DFT results

[PET-OMAD-S (machine-learned potential)] Li13Ge5 in P-3m1: lowest ω_opt(Γ) (< 0 if imaginary) = 48.95 1/cm
[PET-MAD-S 1.6 (machine-learned potential)] TiVSi4 in Amm2: volume per atom = 13.3 Å³/atom
[Stillinger-Weber (force field)] Cd4SSe2Te in P3m1, +1.5% biaxial strain in the (0001) plane: volume per atom = 29.0 Å³/atom
[SevenNet-l3i5 (machine-learned potential)] InGa2PAs2 in P3m1: K_0 = 57 GPa
[DFT (PBEsol)] In2Ga in Fmmm, Fmm2-ordered: a = 4.666 Å, cell parameter along the b axis = 4.684 Å, c-axis lattice parameter = 12.59 Å, mass per unit volume = 7.227 g/cm^3, average nearest-neighbor distance ⟨d_NN⟩ = 3.059 Å
[MACE-MPA-0 (machine-learned potential)] ordered Si0.5Sn0.5 in Pmma, -2% axial strain in the [010] direction: volume per atom = 27.1 Å³/atom
[DFT-LDA] Sr3ZrHfTiO9 in Amm2: harmonic average of the effective mass of holes over crystal directions = 1.338 m0
[PET-OMAD-S (machine-learned potential)] GeSi7 in R3m: formation energy from the elements = 0.00 eV/atom
[revTPSS] Nb6CoCu in Pm-3, uniaxially strained by +1.6% along [001], zero transverse strain: calculated E_g = 0.00 eV
[DFT-LDA] SbVS4 in P-6m2: magnetization M = 0.10 Bohr magnetons per atom
[DFT (PBE)] Sr2BN2I in R-3m: formation energy from the elements = -1.51 eV/atom
[GFN1-xTB (tight binding)] ordered Sn0.375Ge0.625 in P3m1: volume per atom = 27.4 Å³/atom
[SevenNet-0 (machine-learned potential)] LiScO2 in Pnma: volume per atom = 12.0 Å³/atom
[PET-OMat-S (machine-learned potential)] GeSi5C5Sn in P3m1, biaxial ε_∥ = -1%, (0001) plane: energy relative to the unstrained structure = 2.260 meV/atom, mean in-plane normal stress in the tension-positive convention = -2.747 GPa
[RPBE] ordered Zr0.75Hf0.25O2 in Pmm2 (remark: doubtful): harmonic average of the effective mass of holes over crystal directions = 1.628 m0
[GFN1-xTB (tight binding)] ordered Ge0.6Si0.4 in R3m, biaxial ε_∥ = -1.5%, (100) plane: energy relative to the unstrained structure = 5.045 meV/atom, mean in-plane normal stress in the tension-positive convention = -2.350 GPa
[DFT-LDA] NiCuIn in P3m1: volume per atom = 13.4 Å³/atom
[DFT-LDA] InAg3O2 in Cmme: volume per atom = 17.1 Å³/atom
[DFT (r2SCAN)] LiPd2Si in Fm-3m: calculated E_g = 0.00 eV
[SevenNet-0 (machine-learned potential)] Ge2OF5 in C2/m: volume per atom = 12.1 Å³/atom
[DFT (PBEsol)] ordered NbAs0.5P0.5 in Cm, -1.5% axial strain in the [100] direction: electronic DOS in a window of about ±0.4 eV centered on the Fermi energy = 0.269 states/eV per atom, energy relative to the unstrained structure = 2.385 meV/atom, uniaxial stress (tension positive) = -3.040 GPa
[DFT (PBEsol)] Zr2Fe4SnC in P4/mmm: mass per unit volume = 8.646 g/cm^3, average nearest-neighbor distance ⟨d_NN⟩ = 2.526 Å, a = 4.162 Å, c-axis lattice parameter = 5.948 Å, average distance from the Zr site to its first coordination shell = 2.667 Å
[hybrid DFT (HSE06)] VTe2, 2D form: magnetization M = 0.48 Bohr magnetons per atom
[SevenNet-l3i5 (machine-learned potential)] Sc7Cl10 in C2/m, -1.5% biaxial strain parallel to (001), zero out-of-plane strain: energy relative to the unstrained structure = 1.729 meV/atom, mean in-plane normal stress in the tension-positive convention = -0.718 GPa